Within GGA-PBEsol, CdAg₂GeS₄ [I-4] is found to have a formation energy of -0.4 eV/atom.
La₄C₄SO₃ [Cm] was studied in r²SCAN, where its ε(0) equals 17.
Within GGA-PBEsol, MAX-phase GaV₂C (+3.6% [11-20] uniaxial strain) is found to have a minimum optical phonon frequency ω_min at the Γ point (imaginary modes negative) of 99.17 cm^-1.
FeCuSe₂ [P-4m2] was studied in r2SCAN+rVV10 (remark: not the ground state), where its magnetic moment per atom equals 1.1 Bohr magnetons per atom.
Zn2Hg2SSe3 [P3m1] was studied in Stillinger-Weber (force field) (remark: without LO-TO splitting), where its highest-frequency Γ mode without LO–TO splitting equals 406 cm^-1.
Ba₂Se₃ [Cmc2₁] was studied in SevenNet-l3i5 (machine-learned potential), where its average volume per atom equals 34 Å^3/atom.
Within r²SCAN, half-Heusler HfRhSb [F-43m] is found to have an average volume per atom of 20 Å^3/atom.
Cu₄LaSrSi₄ [Cmmm] was studied in TPSS (remark: doubtful: it includes the strain energy of another functional's geometry), where its formation energy equals -0.4 eV/atom.
Within OFR2, InCu₂Ta [Fm-3m] is found to have a formation energy of 0.2 eV/atom.
Ag₄Mg₂LaSr₅ [I4/mmm] was studied in SevenNet-l3i5 (machine-learned potential), where its minimum optical phonon frequency ω_min at the Γ point (imaginary modes negative) equals 39.06 cm^-1.
Within GGA-PBEsol, ScAsO₃ [R3m] (in the unit cell of YAsO₃) (remark: doubtful: two programs disagree under PBEsol) is found to have an ε(0) of 26.
Within GGA-PBEsol, W2Ni [I4/mcm] is found to have a formation energy of 0.1 eV/atom.